DFT results

Calculations on ordered Cs0.5K0.5CdSb (P-3m1, trigonal) with HSE06 hybrid DFT yield a computed direct band gap of 0.693 eV. With r2SCAN meta-GGA, we obtain for the (0001) surface of CaHfO3 (R-3) (10.1 Å film) a computed direct band gap of 4.064 eV. With rVV10, we obtain for a freestanding sheet of HRhS2 (Pmn2_1, orthorhombic) (1-layer slab) a computed direct band gap of 0.664 eV. Calculations on a freestanding sheet of plumboselite (Pb3SeO5) (1-layer slab) with HSE06 hybrid DFT yield a computed direct band gap of 4.115 eV. With HSE06+D3, we obtain for a freestanding sheet of ordered Zr0.75Ti0.25S2 (R-3m, rhombohedral) (2-layer) a computed direct band gap of 1.435 eV. Calculations on Hg3STe2 (100) (Imm2, orthorhombic) (8.9-Å-thick slab) with HSE06 hybrid DFT yield a computed direct band gap of 1.431 eV. With r2SCAN+D4, we obtain for ordered ZnS0.2Se0.4Te0.4 (100) (I-4m2, tetragonal) (8.2-Å-thick slab) a computed direct band gap of 2.016 eV. Calculations on a freestanding sheet of HfSTe (P3m1, trigonal) (2-layer) with r2SCAN+D3(BJ) yield a computed direct band gap of 0.811 eV. With DFT-LDA, we obtain for CdNa2STe (11-20) (P3m1, trigonal) (4.6-Å-thick slab) a computed direct band gap of 1.978 eV. Calculations on Ge2Si (10-10) (P-3m1, trigonal) (H-capped slab of thickness 6.8 Å) with HSE06 hybrid DFT yield a computed direct band gap of 2.137 eV. Calculations on the (010) surface of Ba3NF3 (P21/m) (6.0 Å film) with HSE06 hybrid DFT yield a computed direct band gap of 1.988 eV. Calculations on the (11-20) surface of GaAlPAs (P3m1) (7.8 Å film) with GW (G0W0@r2SCAN) yield a computed direct band gap of 2.981 eV.